Simulation summary

Within HISS, Nd2CuZn4Ga3 (space group P-4m2) is found to have a DOS near EF (about ±0.4 eV) of 0.312 states/eV per atom, a spin polarisation near the Fermi level of -5.10 % and a highest spin magnetic moment among all atomic sites of 3.062 μ_B.
Within HSE06, a neutral Au interstitial in Sr8Pd5Au (space group I-4) (28-atom cell) is found to have a DOS near EF (about ±0.4 eV) of 0.390 states/eV per atom.
Within HSE06, La_Nb in Nb4O5 (space group P42/nmc, no. 137) (1 in 16) is found to have a DOS near EF (about ±0.4 eV) of 0.169 states/eV per atom.
Si substituting for Ga in LaRh2GaGe (space group I4mm) (1 in 5) was studied in r2SCAN+SOC, where its DOS near EF (about ±0.4 eV) equals 0.469 states/eV per atom.
Within r2SCAN, Au_Mo in Mo2C (space group P-31m, no. 162) (16.7% Au) is found to have a DOS near EF (about ±0.4 eV) of 0.488 states/eV per atom.
Within PBEsol, Pt3Te2Se (space group R32, no. 155) is found to have a DOS near EF (about ±0.4 eV) of 0.549 states/eV per atom.
Within PBEsol, ZrPd14Sn (space group P4/mmm, no. 123) is found to have a DOS near EF (about ±0.4 eV) of 1.006 states/eV per atom.
Cd substituting for In in LaPdIn4Ga2 (space group P4/mmm) (1 in 16) was studied in SG4, where its DOS near EF (about ±0.4 eV) equals 0.299 states/eV per atom.